Calculated properties

YHf3Ru4 (R-3m) was studied in r2SCAN, where its real relative permittivity (n² − k²) at 633 nm equals 2.2 and its ε″(633 nm) equals 21. SbO(SO4) (No. 2) was studied in r2SCAN, where its electron DOS mass mde equals 1.1 m₀, its Nc at room temperature equals 2.8e+19 cm⁻³, its ΔE to next CB equals 1.58 eV, its hole mass equals 1.3 m₀, its hole DOS effective mass equals 2.7 m₀ and its hole effective density of states (Nv) at room temperature equals 1.1e+20 cm⁻³. Ti2CP (No. 194) was studied in r2SCAN, where its PDOS(EF) of titanium 3d orbitals per eV per atom of Ti equals 0.99, its PDOS(EF) of carbon 2p orbitals per eV per atom of C equals 0.096 and its PDOS(EF) of phosphorus 3p orbitals per eV per atom of P equals 0.24. Pr2ZrS5 (No. 62) was studied in r2SCAN, where its minimum Zr–S interatomic distance equals 2.56 Å and its minimum Pr–S interatomic distance equals 2.92 Å. CeCuSb2 (No. 129) was studied in r2SCAN, where its density of states at the Fermi level with spin-orbit coupling equals 0.49 per eV per atom. Within r2SCAN, Ti2Rh (No. 139) is found to have a DOS at EF of 0.40 per eV per atom. Within r2SCAN, HfNiCu (No. 63) is found to have a ρλ along the worst axis of 15.1 ×10⁻¹⁶ Ω m². Within HSE06, C12H12Cl4CuN2 (No. 2) is found to have a calculated direct band gap of 2.41 eV. Within r²SCAN+SOC, PbSbS2Cl (No. 11) is found to have a valence-band spin splitting of 0.00 meV, a spin-splitting parameter α of the valence band of 0.00 eV Å, a spin splitting ΔCB of 0.00 meV and a spin-splitting parameter α of the conduction band of 0.00 eV Å. Li3Pm2ErSe6 (C2/m) was studied in r²SCAN shifted to the HSE06 gap, where its RI (long-wavelength limit) equals 2.48, its ion-clamped dielectric constant equals 6.17, its 589 nm refractive index equals 2.67, its long-wavelength birefringence equals 0.113, its Δn at 589 nm equals 0.153 and its direct absorption onset at α = 1 μm⁻¹ equals 3.30 eV. Ba5Ru3O12 (No. 62) was studied in r2SCAN, where its hole eff. mass (b direction) equals 3.8 m₀. Within r2SCAN, CaMgPd (No. 62) is found to have a Pd 4d electron count per atom (filled states) of 9.7 and a Pd 4d-band center vs. EF (occupied states) of -3.05 eV. Within r2SCAN, Mg3Ni2Cu (No. 65) is found to have a B0 of 90 GPa. Ti2CrPd (No. 123) was studied in r2SCAN, where its Curie temperature equals 460 K, its magnetic transition temperature (MFA) equals 681 K, its Curie-Weiss temperature θCW equals 681 K and its spin wave (SW) bandwidth WSW equals 429 meV. K5AgO2Te (No. 123) was studied in r²SCAN+rVV10, where its elastic constant C11 equals 47.9 GPa, its elastic constant C12 equals 9.6 GPa, its elastic constant C13 equals 16.0 GPa, its elastic constant C33 equals 56.9 GPa, its elastic constant C44 equals 7.6 GPa and its elastic constant C66 equals 10.9 GPa. C16H16N4O4 (No. 2) was studied in r²SCAN+rVV10, where its slope of Eg versus pressure equals 25.2 meV/GPa, its calculated volume deformation potential of the band gap aV equals -0.42 eV, its calculated rate of change of the minimum vertical gap with the natural logarithm of volume equals -0.42 eV and its bulk modulus −V(∂P/∂V) equals 16.6 GPa.